Calculated properties

Crystal & Space group & System & Theory & Remark & Result \\
\hline
CrAlF6 & R-3 & (11-20) surface, 5.0 Å film & hybrid DFT (HSE06) & - & ionization potential (IP) 10.11 eV \\
ordered GaSe$_{0.125}$S$_{0.875}$ & #8 & - & PET-OMat-S+D3(BJ) (machine-learned potential) & - & volume per atom 21.9 A^3/atom \\
Pt$_{2}$PdGe & #69 & copper substitutional on platinum (13-fold site), site fraction 1/16 & DFT (PBEsol) & - & substitution energy 0.26 eV \\
ordered In$_{0.5}$Al$_{0.5}$Se & #160 & - & PET-OMat-S (machine-learned potential) & - & wavenumber of the lowest-lying optical phonon at the Brillouin zone centre (negative if imaginary) 41.75 cm-1 \\
MgYPd & - & slab model of the (001) surface, film thickness ~13 Å, plane indexed on the ordered lattice, La replacing the outermost Y atoms & hybrid DFT (HSE06) & - & theoretical energy gap 0.00 eV \\
Ti$_{2}$MnRh$_{2}$AuAlGa & #24 & - & TM & - & DOS near E$_{F}$ (about ±0.4 eV) 0.418 states/eV per atom \\
Ni$_{4}$AuAl$_{3}$ & #123 & neutral gold monovacancy, relative to the pure elements, supercell of 32 atoms & hybrid DFT (HSE06) & doubtful: it includes the strain energy of another functional's geometry & defect formation enthalpy ΔH$_{f}$ 1.77 eV \\
Nb$_{4}$N$_{5}$ & #87 & boron substitutional on nitrogen (4-fold site), site fraction 1/20 & PET-OMAD-S (machine-learned potential) & - & substitution energy 3.38 eV \\
Na$_{2}$MoF$_{6}$ & #162 & neutral interstitial sodium, 27 atoms per supercell & AM05 & - & net magnetic moment of the simulation cell (spin only) 6.999 μB; maximum atom-resolved spin moment 1.969 μB \\
MnGaSi & #139 & neutral gallium monovacancy, 30 atoms per supercell & hybrid DFT (HSE06) & - & DOS near E$_{F}$ (about ±0.4 eV) 0.266 states/eV per atom \\
Sb2OS2 & Cmc21 & (110) surface, 3.7 Å film & vdW-DF-cx & - & ionization potential (IP) 5.58 eV \\
Nb2Mo3Se10 & Cm & sheet, 1 layer & HSE06+D3(BJ) & doubtful: this k-mesh is coarse for a metal & conduction band minimum below the vacuum level 5.31 eV \\